[r²SCAN] Cu2AlBS4 [I-4], (110) surface, ending in S over CuAl, from the bulk band edges: conduction band minimum below the vacuum level = 3.40 eV
[r2SCAN+rVV10 with HSE06 band edges] pyrite-type MgTe2 [Pa-3], N on Te's site, in the growth that favours it most: E_form (E_F at midgap) = 2.85 eV
[r²SCAN] Zn2GeSiN4 [I-4]: volume = 10.8 A^3/atom
[r2SCAN on a learned potential's paths] Ti4Ni2O [Fd-3m], O migration by the interstitial mechanism, path: the easiest: activation energy for migration = 1.95 eV
[HSE] YAG (Y3Al5O12) [Ia-3d], Ru on Y's site: E(-2/-1) - E_VBM = 5.22 eV, E_CBM - E(-2/-1) = 1.09 eV, E(-3/-2) - E_VBM = 6.10 eV, E_CBM - E(-3/-2) = 0.20 eV
[r2SCAN+rVV10] SrPdSb2 [Cmcm], (010) surface, top layer Sb, then Sr: workfunction = 4.40 eV
[r²SCAN] ZnMn2Se4 [Fd-3m], (111) surface, top layer Mn, then Zn: workfunction = 3.35 eV
[r2SCAN with HSE06 band edges] Ca2ZrTiSi2O10 [P-1], fluorine on the oxygen site (FO), most favourable growth environment for this defect, position 2i, (x, y, z) = (0.39, 0.24, 0.57) (remark: further charges may be stable): defect formation energy at the valence band maximum (q = +1) = -2.74 eV, defect formation energy at the valence band maximum (q = 0) = 1.06 eV